Computed values

Crystal	Space group	Case	Method	Remark	Result
monoclinic YAgPb2S4	P2/m, no. 10	-	PBEsol	without LO-TO splitting	highest-frequency Γ mode without LO–TO splitting 282 cm⁻¹
cubic BeGaB	F-43m, no. 216	-	LDA	-	electronic DOS in a window of about ±0.2 eV centered on the Fermi energy 0.047 states/eV per atom
orthorhombic Cs4AgI3	Cmmm, no. 65	at 8 GPa	r²SCAN	without LO-TO splitting	highest-frequency Γ mode without LO–TO splitting 143 cm⁻¹
cubic NiZnTe	F-43m, no. 216	-	r²SCAN	-	atomic volume 17.6 Å³ per atom
tetragonal YAg5As	P4/mmm, no. 123	-	MACE-MPA-0 (machine-learned potential)	-	bulk elastic modulus 63 GPa
RbKSb2F8	C2	-	BEEF-vdW	-	formation energy from the elements -2.68 eV per atom
trigonal In2Ga4P3Sb3	P3m1, no. 156	-	r²SCAN	-	formation energy from the elements -0.30 eV per atom
tetragonal ordered Mg0.25Cd0.25Zn0.5O	P-42m, no. 111	-	PET-MAD-S 1.6+D3(BJ) (machine-learned potential)	-	atomic volume 12.7 Å³ per atom